Calculated properties

Compound	Space group	Case	Functional	Remark	Volume [A^3/atom]
AsIn₂P	#6	ε_biax = +1% in the (100) plane	PET-OMAD-S (machine-learned potential)	-	27.1
C₂N₂TiV₃	#187	-	DFT-r2SCAN	doubtful	9.3
intermetallic Zr₅TaRu₈Ga₂	#10	ε_biax = +0.8% in the (100) plane	DFT-HSE06	-	16.1
ClHN₂Sr₄	#166	-	DFT-PBEsol	-	20.9